Calculated properties

| compound | space group | case | method | remark | result |
|---|---|---|---|---|---|
| Ru(cyclo[CH2CHCHCHCHCH])(C6H6) adsorbed on Al/Ru-terminated RuAl(110) | - | - | rev-vdW-DF2 | an adsorbate's ring lies on the surface, and has nearly left its metal | nearest-neighbour Ru_ads–Al_surf distance 2.50 Å; shortest bond between an Ru atom of the adsorbate and an Ru atom of the surface 2.63 Å; nearest-neighbour C_ads–Ru_surf distance 2.16 Å; nearest-neighbour C_ads–Al_surf distance 2.13 Å; longest intra-adsorbate Ru-C bond length 2.38 Å; adsorbate Ru–H bond length 1.94 Å |
| ZrSiO₄ | I4₁/amd | V_Zr-P_Si pair, charge 0, spin 1/2, about C1 symmetry, nucleus: O with 1 Si at 1.63 Å and 2 Zr at 2.13 to 2.33 Å, 2.76 Å from the atom with the most spin | r2SCAN on HSE06 geometries | this charge is never the stable one; in a test radical the isotropic part was over 25% off the all-electron value | isotropic ¹⁷O hyperfine constant A_iso -8.09 MHz; anisotropic ¹⁷O hyperfine coupling constant b (A∥ = a + 2b) -7.33 MHz |
| SiO₂ on InGaZnO₄ (both amorphous) | - | O atom (bonded to 1 Ga at 1.89 Å, 1 W at 1.90 Å and 1 In at 2.22 Å; bonded to the added W; 6.3 Å into the amorphous InGaZnO4 from the other interface) at W on Ga's site with added H (charge +3; spin moment 1 μB; 6.8 Å into the amorphous InGaZnO4 from the interface) in a stack | HSE06 ΔSCF | atoms' shifts narrowly missed their lab check; one small model of the interface; the mean of any spin-split line; includes a wider rearrangement of the stack; an unsure alignment | O 1s CLS vs. mean BE inside defect-free a-InGaZnO₄ 1.48 eV |
| amorphous In-Ga mixed oxide with a molar In-to-Ga ratio of 1:5 | - | O atom (neighbours Ga at 1.83 Å (which has 4 O), Ga at 1.86 Å (4 O), In at 2.27 Å (5 O); 3.31 Å from the defect) at an O vacancy (charge 0; the missing O was bonded to 3 Ga; nearest metals Ga at 1.7 Å, Ga at 2.2 Å, Ga at 2.2 Å, Ga at 3.4 Å and Ga at 3.5 Å) | r2SCAN | such values missed their lab check; a learned potential made the glass; includes a lasting rearrangement of the glass | ¹⁷O quadrupolar coupling constant C_Q 5.46 MHz; EFG asymmetry parameter η 0.15 |